Calculated properties

N_O-F complex near the a-Al₂O₃/a-InGaZnO₄ interface, distance from interface 1 into the amorphous InGaZnO₄: 6.5 Å | HISS (remark: one site in one model; includes a wider rearrangement of the stack; an unsure charge correction; its depth differs with its charge; the same calculation in HSE06 missed its lab check) | E_t − E_v (+6/+4), a-InGaZnO₄ 2.00 eV | E_t − E_v (+4/+2), a-InGaZnO₄ 2.43 eV
C_O-H complex near the a-SiO₂/a-InGaZnO₄ interface, distance from interface 1 into the amorphous SiO₂: 1.2 Å | TASK (remark: one site in one model; a metastable level in HSE06; the passivant doesn't stay bonded at the defect; a nearby site is lower; a lower state of another sort isn't counted; includes a wider rearrangement of the stack; an unsure charge correction; its depth differs with its charge; the same calculation in HSE06 missed its lab check) | E_t − E_v (+3/+2), a-InGaZnO₄ 2.14 eV
silicon on the hafnium site near the interface of a-HfO₂ on a-InGaZnO₄, distance from interface 1 into the amorphous HfO₂: 2.6 Å | TASK (remark: one site in one model; a metastable level in HSE06; the same calculation in HSE06 missed its lab check) | E_t − E_v (+1/0), a-InGaZnO₄ 0.81 eV